Computed values

Calculations on CoNiGa₂ (No. 123) (ordered P4/mmm structure with 11% unlike-atom pairs) with rev-vdW-DF2 yield a density of states within about 0.4 eV of the Fermi level of 0.540 states/eV per atom, a spin polarisation near the Fermi level of 3.03 % and a largest spin moment on one atom of 0.334 μB.

With rSCAN, we obtain for MoWPt4Si6 (Pm) (-2% biaxial strain in the (001) plane) a density of states within about 0.4 eV of the Fermi level of 0.205 states/eV per atom.

With DFT (r2SCAN), we obtain for Ti₂MnFe (No. 123) (ordered P4/mmm structure with 67% unlike-atom pairs) (remark: doubtful) a density of states within about 0.4 eV of the Fermi level of 0.693 states/eV per atom, a spin polarisation near the Fermi level of -62.51 %, a largest spin moment on one atom of 1.298 μB, an orbital moment of the most magnetic element of 0.020 μB and an energy relative to the Fm-3m order of -6.868 meV/atom.

Calculations on WCrNi₆ (No. 25) with vdW-DF2 yield a density of states within about 0.4 eV of the Fermi level of 0.928 states/eV per atom and a largest spin moment on one atom of 1.241 μB.

With hybrid DFT (HSE06), we obtain for W₅MoN₆ (No. 156) ((0001)-plane biaxial strain: -1%) a density of states within about 0.4 eV of the Fermi level of 0.544 states/eV per atom.

Calculations on CaCoGe (No. 62) (6 GPa) with DFT (r2SCAN) yield a density of states within about 0.4 eV of the Fermi level of 0.684 states/eV per atom, a shear modulus (Hill average) of 56.07 GPa, a Young's modulus (Hill average) of 144.6 GPa, an enthalpy relative to the P4/nmm structure of 56.54 meV/atom, a Poisson's ratio (Hill average) of 0.290 and a longitudinal speed of sound in a polycrystal of 5.701 km/s.

Calculations on Zr4In2AlGa (Cmmm) (+2% biaxial strain in the (001) plane) with hybrid DFT (HSE06) yield a density of states within about 0.4 eV of the Fermi level of 0.520 states/eV per atom, an energy relative to the unstrained cell of 10.74 meV/atom and a mean in-plane stress, positive in tension of 4.141 GPa.

With DFT (r2SCAN), we obtain for BaV₂O₅ (No. 12) a density of states within about 0.4 eV of the Fermi level of 0.286 states/eV per atom, a spin polarisation near the Fermi level of 96.65 % and a largest spin moment on one atom of 1.133 μB.

Calculations on InAu₂Sb (No. 11) (ordered P21/m structure with 60% unlike-atom pairs) with DFT (r2SCAN) yield a density of states within about 0.4 eV of the Fermi level of 0.400 states/eV per atom.

Calculations on AgSb₂Br₁₂ (No. 2) (+2.4% biaxial strain parallel to (001), zero out-of-plane strain) with r²SCAN+D3(BJ) yield a density of states within about 0.4 eV of the Fermi level of 0.403 states/eV per atom, an energy relative to the unstrained cell of 3.779 meV/atom and a mean in-plane stress, positive in tension of 0.744 GPa.

Calculations on IrPtCo₆Si₄ (No. 6) (+1% biaxial strain parallel to (001), zero out-of-plane strain) with DFT (PBEsol) yield a density of states within about 0.4 eV of the Fermi level of 0.858 states/eV per atom, a spin polarisation near the Fermi level of -15.98 %, a largest spin moment on one atom of 0.732 μB, an energy relative to the unstrained cell of 3.758 meV/atom and a mean in-plane stress, positive in tension of 5.048 GPa.

Calculations on CrPt₅ (No. 6) with hybrid DFT (HSE06) (remark: doubtful: this method may have relaxed the cell to another structure than the given one) yield a density of states within about 0.4 eV of the Fermi level of 0.607 states/eV per atom and a largest spin moment on one atom of 3.472 μB.

With v2-sregTM, we obtain for WV₃S₄Te₄ (No. 187) a density of states within about 0.4 eV of the Fermi level of 0.507 states/eV per atom, a spin polarisation near the Fermi level of -18.70 % and a largest spin moment on one atom of 0.864 μB.

Calculations on Nb₃Co₈Pt (No. 156) (3 GPa) with DFT (r2SCAN) yield a density of states within about 0.4 eV of the Fermi level of 1.101 states/eV per atom, a spin polarisation near the Fermi level of -29.18 % and a largest spin moment on one atom of 1.729 μB.

With DFT (r2SCAN), we obtain for Ta₈Ru₃Cu₅ (No. 99) a density of states within about 0.4 eV of the Fermi level of 0.489 states/eV per atom, a shear modulus (Hill average) of 83.35 GPa, a Young's modulus (Hill average) of 222.3 GPa, an elastic constant C11 of 370.8 GPa, an elastic constant C12 of 119.7 GPa and an elastic constant C13 of 182.2 GPa.

Calculations on AlInBi4Se8 (P2/m) (+1% uniaxial strain along [100]) with r²SCAN-L yield a density of states within about 0.4 eV of the Fermi level of 0.373 states/eV per atom.